Relaxed structures from a DFT study of interstitial Se inside the layer in free-standing monolayer 2H-MoSe2

They can include metastable forms and reference structures, such as a clean host or a free molecule. Learned potentials proposed many of the starting structures, and made any amorphous part.

A slab (Mo36Se73, charge -2), relaxed in r2SCAN+rVV10:
109
Lattice="19.822 0 0 -9.911 17.1663 0 0 0 19" pbc="T T F"
Se -7.838 15.969 7.455
Se 6.611 1.909 7.843
Se 9.924 1.906 7.845
Se 0.017 2.157 7.849
Se 8.27 4.764 7.846
Se 11.591 4.752 7.849
Se 1.669 4.909 7.794
Se -1.647 5.013 7.754
Se 6.618 7.623 7.843
Se 9.92 7.622 7.847
Se 13.222 7.618 7.845
Se -3.31 7.702 7.83
Se 0.014 7.724 7.836
Se 3.315 7.666 7.834
Se -4.935 10.48 7.83
Se -1.648 10.512 7.829
Se 1.634 10.5 7.825
Se 4.929 10.462 7.834
Se 11.563 10.486 7.843
Se -6.508 13.273 7.843
Se -3.253 13.322 7.822
Se -0.017 13.337 7.829
Se 3.229 13.292 7.837
Se 6.493 13.265 7.794
Se 4.746 16.086 7.754
Se 8.05 16.072 7.849
Se -4.838 16.166 7.843
Se -1.632 16.2 7.83
Se 1.586 16.181 7.83
Se 16.666 1.822 7.929
Se 3.266 1.863 7.899
Se 13.25 1.872 7.857
Se 4.949 4.766 7.857
Se 14.915 4.754 7.858
Se 8.257 10.497 7.857
Se 9.93 13.406 7.899
Mo 18.527 0.747 9.497
Mo 4.961 2.845 9.499
Mo 11.585 2.841 9.499
Mo 14.911 2.835 9.498
Mo 8.27 2.857 9.499
Mo 1.696 3.099 9.498
Mo -1.598 3.29 9.498
Mo 6.615 5.719 9.499
Mo 9.93 5.711 9.499
Mo 13.243 5.712 9.499
Mo -3.267 5.831 9.498
Mo 0.009 5.845 9.498
Mo 3.298 5.787 9.499
Mo -4.954 8.602 9.499
Mo -1.654 8.641 9.499
Mo 1.667 8.632 9.499
Mo 4.958 8.581 9.499
Mo 8.265 8.578 9.499
Mo 11.572 8.576 9.499
Mo -6.569 11.394 9.499
Mo -3.286 11.439 9.499
Mo -0.007 11.448 9.499
Mo 3.269 11.406 9.499
Mo 6.547 11.416 9.499
Mo 9.927 11.447 9.499
Mo 8.075 14.146 9.498
Mo 4.853 14.235 9.498
Mo -8.08 14.31 9.5
Mo -4.864 14.252 9.5
Mo -1.639 14.292 9.499
Mo 1.6 14.278 9.499
Se -9.036 16.661 9.5
Mo 6.262 16.905 9.498
Mo -6.523 17.009 9.5
Mo 3.227 17.079 9.498
Mo -3.241 17.158 9.499
Mo -0.016 17.155 9.499
Se 16.667 1.821 11.066
Se 3.266 1.864 11.099
Se 13.251 1.872 11.139
Se 0.017 2.157 11.146
Se 4.949 4.767 11.141
Se 11.591 4.752 11.148
Se 14.915 4.754 11.139
Se 8.257 10.497 11.141
Se 9.929 13.406 11.099
Se 8.051 16.073 11.146
Se 6.612 1.909 11.155
Se 9.924 1.906 11.152
Se 8.27 4.764 11.151
Se 1.669 4.909 11.202
Se -1.646 5.012 11.242
Se 6.618 7.623 11.154
Se 9.92 7.621 11.151
Se 13.222 7.618 11.152
Se -3.31 7.701 11.168
Se 0.014 7.723 11.161
Se 3.315 7.666 11.163
Se -4.934 10.479 11.168
Se -1.648 10.511 11.169
Se 1.634 10.5 11.172
Se 4.929 10.462 11.164
Se 11.563 10.486 11.155
Se -6.508 13.272 11.156
Se -3.252 13.322 11.177
Se -0.016 13.337 11.169
Se 3.229 13.292 11.16
Se 6.493 13.266 11.203
Se 4.747 16.086 11.242
Se -4.838 16.166 11.156
Se -1.632 16.2 11.168
Se 1.586 16.181 11.168
Se -7.837 15.969 11.545

A slab (Mo36Se73, charge -2), relaxed in rev-vdW-DF2:
109
Lattice="19.8217 0 0 -9.9108 17.1661 0 0 0 19" pbc="T T F"
Se -7.86 15.983 7.415
Se -1.647 5.009 7.737
Se 4.75 16.088 7.737
Se 6.616 1.912 7.825
Se 9.925 1.905 7.831
Se 13.25 1.873 7.844
Se 0.023 2.155 7.84
Se 4.951 4.768 7.839
Se 8.27 4.765 7.833
Se 11.591 4.752 7.836
Se 14.914 4.754 7.844
Se 1.672 4.9 7.775
Se 6.616 7.624 7.829
Se 9.919 7.622 7.833
Se 13.223 7.618 7.831
Se -3.31 7.701 7.815
Se 0.014 7.717 7.825
Se 3.313 7.662 7.821
Se -4.937 10.483 7.816
Se -1.65 10.514 7.815
Se 1.634 10.5 7.813
Se 4.932 10.466 7.821
Se 8.257 10.494 7.839
Se 11.563 10.48 7.825
Se -6.525 13.279 7.828
Se -3.264 13.329 7.808
Se -0.019 13.338 7.815
Se 3.234 13.295 7.826
Se 6.503 13.268 7.775
Se 8.056 16.068 7.84
Se -4.852 16.177 7.829
Se -1.637 16.2 7.816
Se 1.586 16.182 7.815
Se 16.663 1.823 7.921
Se 3.281 1.872 7.876
Se 9.93 13.389 7.876
Mo 18.529 0.747 9.499
Mo 4.969 2.849 9.501
Mo 11.585 2.84 9.501
Mo 14.912 2.834 9.501
Mo 8.272 2.857 9.501
Mo 1.709 3.092 9.5
Mo -1.604 3.291 9.5
Mo 6.614 5.721 9.501
Mo 9.93 5.711 9.501
Mo 13.244 5.713 9.501
Mo -3.268 5.83 9.501
Mo 0.017 5.832 9.5
Mo 3.295 5.779 9.501
Mo -4.955 8.603 9.501
Mo -1.658 8.641 9.501
Mo 1.667 8.629 9.501
Mo 4.958 8.582 9.501
Mo 8.263 8.577 9.501
Mo 11.573 8.574 9.501
Mo -6.576 11.394 9.5
Mo -3.289 11.446 9.501
Mo -0.009 11.449 9.501
Mo 3.271 11.408 9.501
Mo 6.554 11.423 9.5
Mo 9.929 11.438 9.5
Mo 8.087 14.14 9.5
Mo 4.868 14.235 9.5
Mo -8.106 14.307 9.5
Mo -4.878 14.26 9.5
Mo -1.646 14.292 9.501
Mo 1.599 14.281 9.501
Se -9.043 16.664 9.499
Mo 6.259 16.909 9.5
Mo -6.533 17.033 9.5
Mo 3.228 17.081 9.501
Mo -3.244 17.164 9.5
Mo -0.017 17.156 9.501
Se 16.664 1.823 11.079
Se 3.281 1.872 11.125
Se 9.93 13.389 11.125
Se 6.616 1.912 11.176
Se 9.925 1.905 11.17
Se 13.25 1.873 11.157
Se 0.023 2.154 11.159
Se 4.951 4.768 11.162
Se 8.27 4.765 11.169
Se 11.591 4.752 11.166
Se 14.914 4.754 11.157
Se 1.672 4.9 11.225
Se 6.616 7.624 11.172
Se 9.919 7.622 11.169
Se 13.223 7.618 11.17
Se -3.31 7.701 11.186
Se 0.014 7.717 11.176
Se 3.313 7.662 11.18
Se -4.937 10.484 11.185
Se -1.65 10.514 11.186
Se 1.634 10.5 11.189
Se 4.933 10.466 11.18
Se 8.257 10.494 11.162
Se 11.563 10.481 11.176
Se -6.525 13.279 11.172
Se -3.264 13.329 11.193
Se -0.019 13.338 11.186
Se 3.234 13.295 11.176
Se 6.503 13.268 11.225
Se 8.057 16.069 11.159
Se -4.852 16.178 11.172
Se -1.637 16.2 11.185
Se 1.586 16.182 11.186
Se -1.647 5.008 11.263
Se 4.75 16.088 11.263
Se -7.86 15.982 11.585
